Calculated properties

BaNiGe (Cmce, #64) was studied in GGA-PBEsol, where its average DOS within approximately ±0.4 eV of the Fermi level equals 0.710 states/eV per atom, its G_Hill equals 20.92 GPa, its modulus of elasticity (Hill average) equals 56.02 GPa, its Poisson's ratio from the Hill-averaged bulk and shear moduli equals 0.339, its speed of sound (longitudinal, polycrystalline) equals 3.745 km/s and its speed of sound (shear waves, polycrystal) equals 1.847 km/s. Within HSE12, a (100) film of YCo2BGe (about 7 Å thick (on the ordered crystal's own axes)) is found to have a calculated bandgap of 0.00 eV. Within MACE-MPA-0 (machine-learned potential), SrCaCo4Ga4 (F222, #22) is found to have an average volume per atom of 18.2 Å³ per atom. The (100) surface of KSnH (Ama2) (14.0 Å film) was studied in TASK, where its CBM depth below vacuum equals 2.24 eV. Mn3Rh (Pm-3m, #221) was studied in GGA-PBEsol, where its average volume per atom equals 11.2 Å³ per atom. HfTi3Ir2Al16 (I4mm) was studied in r2SCAN+D3(BJ)-ATM, where its formation energy from the elements equals -0.53 eV per atom. Within GGA-PBEsol, chalcopyrite zinc silicon arsenide is found to have an average volume per atom of 21.4 Å³ per atom. The (010) surface of CaBiO3 (P2_1/c, #14) (t_film = 9.0 Å) was studied in r2SCAN+D3(BJ), where its CBM depth below vacuum equals 4.50 eV. The (11-20) surface of Nb2VWC3 (R3m, #160) (t_film = 7.7 Å) was studied in BEEF-vdW, where its vacuum work function equals 4.03 eV. Bi substituting for Ti in geikielite (MgTiO3) (R-3) (1 in 8) was studied in TASK, where its total magnetic moment per cell equals 1 μ_B and its largest local spin magnetic moment μ_spin equals 0.171 μ_B. Cobalt replacing palladium (next to 8 Pd, 2 Pt and 2 Rh) in RhPtPd6 (P4/mmm, #123) (1-in-24 replacement) was studied in GGA-PBEsol (remark: doubtful), where its total magnetic moment per cell equals 7.814 μ_B. Within r2SCAN+rVV10, Cd substituting for In (site 2 of 4) in In4GaAlSb6 (Pmm2) (1 in 8) (remark: doubtful) is found to have a ΔE_sub of 0.00 eV. The (001) surface of ScMoO4F (C2/m, #12) (t_film = 14.8 Å) was studied in GGA-PBEsol, where its surface energy σ equals 0.36 J m⁻². Within GGA-PBEsol, Cs2InBr3Cl2 (Cm, #8) is found to have a K0 of 9 GPa. Within GGA-PBEsol, tin replacing aluminum (site 2 of 3) in La2Au3GaAl4 (P-4m2, #115) (Sn doping level: 12.5%) is found to have an average DOS within approximately ±0.4 eV of the Fermi level of 0.430 states/eV per atom. Within GGA-PBEsol, Zn substituting for Al in MgTi2Ir2Co2Al (P-4m2) (1 in 4) is found to have a ΔE_sub of 1.16 eV. A neutral vacancy on the aluminum sublattice (site 1 of 2) in Ti5CuAl4 (P4/mmm, #123) (40-atom host supercell) was studied in r²SCAN, where its average DOS within approximately ±0.4 eV of the Fermi level equals 0.857 states/eV per atom. 1T-platinum disulfide was studied in rVV10, where its G_Hill equals 36.16 GPa, its modulus of elasticity (Hill average) equals 88.59 GPa, its elastic constant C11 equals 193.7 GPa, its elastic constant C12 equals 58.14 GPa, its elastic constant C13 equals 30.12 GPa and its elastic constant C33 equals 34.40 GPa. Within GGA-PBEsol, Al substituting for Ge (4-fold site) in La2Zn4SnGe3 (C222) (1 in 9) is found to have an average DOS within approximately ±0.4 eV of the Fermi level of 0.429 states/eV per atom. The (100) surface of Rb2CdF2Cl2 (I4/mmm, #139) (t_film = 11.4 Å) was studied in DFT-LDA, where its calculated minimum direct energy gap equals 3.244 eV. The (110) surface of Pd4AgO8 (C2/m, #12) (t_film = 15.6 Å) was studied in HSE, where its vacuum work function equals 7.12 eV. Cr3N2 (R-3c) was studied in PBEsol+DMFT, where its calculated bandgap equals 0.00 eV. Within GGA-PBEsol, the (10-10) surface of MoCo5 (P-62m, #189) (t_film = 3.8 Å) is found to have a vacuum work function of 4.70 eV. Within r²SCAN, gold replacing nickel in bunsenite (nickel(II) oxide) (Au doping level: 3.7%) (remark: not the ground state) is found to have a lattice constant a of 4.210 Å, an average distance from the dopant site to its 6 nearest neighbors of 2.299 Å and a ΔV_atom/V_atom of 1.537 %. The (100) surface of Pb2SnS3 (Imm2) (8.3 Å film) was studied in HSE, where its valence band maximum below the vacuum level equals 4.93 eV. Within SOGGA11-X, Ag substituting for Cu (site 2 of 3) in γ-CuMoO4 (P-1) (1 in 6) (remark: doubtful) is found to have a calculated max. energy gap near EF of 4.057 eV, a calculated energy gap between occupied and unoccupied states of 4.057 eV, a total magnetic moment per cell of 2 μ_B and a largest local spin magnetic moment μ_spin of 0.812 μ_B. A sheet of Ti2Sn3SSe9 (Cm) (2 layers) was studied in rVV10, where its calculated bandgap equals 0.00 eV. Sc2As (P4/nmm, #129) was studied in r2SCAN+SOC, where its average DOS within approximately ±0.2 eV of the Fermi level equals 0.743 states/eV per atom. Gold replacing zinc (site 1 of 4) in Cd3HgZn4S8 (Pm, #6) (1-in-8 replacement) was studied in r²SCAN (remark: doubtful: the moment doesn't fit the electron count, so bands are partly filled on this k-mesh), where its calculated max. energy gap near EF equals 0.984 eV and its calculated energy gap between occupied and unoccupied states equals 0.000 eV. The (11-20) surface of TaCu2 (P6/mmm, #191) (t_film = 10.5 Å) was studied in vdW-DF3-opt1, where its average DOS within approximately ±0.2 eV of the Fermi level equals 0.770 states/eV per atom. Platinum replacing gold (9-fold site) in BaAu3Si (I4mm, #107) (1-in-15 replacement) was studied in r2SCAN+SOC (remark: doubtful: it includes the strain energy of another functional's geometry), where its ΔE_sub equals -0.20 eV. Silicon replacing germanium in HfCoGe (P4/nmm, #129) (1-in-8 replacement) was studied in SevenNet-l3i5 (machine-learned potential), where its ΔE_sub equals -0.50 eV.